Computed values

DFT (r2SCAN) predicts that missing O atom with 2 H atoms added, near the boundary of amorphous HfO2 on amorphous InGaZn4O7 (z = 0.9 Å into amorphous InGaZn4O7, with z = 0 at interface 2) (remark: one site in one model; a nearby site is lower; a lower state of another sort isn't counted; a lower structure may be missing; the passivant doesn't stay bonded at the defect; not checked against measurements) has a binding energy (positive if bound) relative to 2 separate atoms of interstitial H 5.8 Å into the amorphous InGaZn4O7 (Fermi level at the VBM of amorphous InGaZn4O7) of 0.86 eV.